Calculated properties

Compound, Case, Theory, Result
HCOO adsorbed on (CH3)3CN-precovered Mo(110) with 2.9 (CH3)3CN per nm², 1.75 nm² cell, rev-vdW-DF2, shortest bond from adsorbate O to surface Mo 2.13 Å; shortest bond from adsorbate C to surface Mo 2.21 Å; O-C bond length within the adsorbate 1.38 Å; C-H bond length within the adsorbate 1.10 Å
"CH3OH/MoSi2(110) (tetragonal phase, Mo/Si-terminated)", -, rev-vdW-DF2, shortest bond from adsorbate O to surface Mo 2.32 Å; C-H bond length within the adsorbate 1.10 Å; C-O bond length within the adsorbate 1.45 Å; O-H bond length within the adsorbate 0.98 Å